First-principles data

Compound & Space group & Method & Result \\
\hline
Ra2Ti6O11N2 & Cm & DFT-r2SCAN & nearest neighbours (Ti–O) 1.81 Å; nearest neighbours (Ti–N) 1.91 Å; nearest neighbours (Ra–O) 2.73 Å \\
In4Rh5Mo & P4/mmm & DFT-r2SCAN & nearest neighbours (Mo–Rh) 2.73 Å; nearest neighbours (Rh–In) 2.77 Å \\
Sn4TeSe2S & P2/m & r²SCAN+rVV10 & nearest neighbours (Sn–Se) 2.95 Å; nearest neighbours (Sn–S) 2.97 Å; nearest neighbours (Sn–Te) 3.08 Å \\
SnNa & I41/acd & DFT-r2SCAN & nearest neighbours (Sn–Sn) 2.99 Å; nearest neighbours (Na–Sn) 3.33 Å \\
C16H10BrNO4 & P-1 & r²SCAN+rVV10 & nearest neighbours (C–H) 1.08 Å; nearest neighbours (C–C) 1.21 Å; nearest neighbours (C–O) 1.22 Å; nearest neighbours (O–N) 1.23 Å; nearest neighbours (C–Br) 1.88 Å \\
VPu3K3S8 & R-3m & r²SCAN+rVV10 & nearest neighbours (V–S) 2.52 Å; nearest neighbours (Pu–S) 2.75 Å; nearest neighbours (K–S) 3.13 Å \\
OsTl2K2O6 & C2/m & DFT-r2SCAN & nearest neighbours (Os–O) 1.84 Å; nearest neighbours (Tl–O) 2.48 Å; nearest neighbours (K–O) 2.64 Å \\
HfBa4As4 & P42/nmc & r²SCAN+rVV10 & nearest neighbours (Hf–As) 2.58 Å; nearest neighbours (Ba–As) 3.32 Å \\